- trigonal Ga$_{3}$Al$_{3}$P$_{4}$N$_{2}$ (space group P3m1, No. 156), -3.6% biaxial strain in the (11-20) plane: r2SCAN+D4 total energy per atom referenced to zero strain 34.17 meV atom⁻¹, mean in-plane stress σ$_{∥}$ (positive = tensile) -9.333 GPa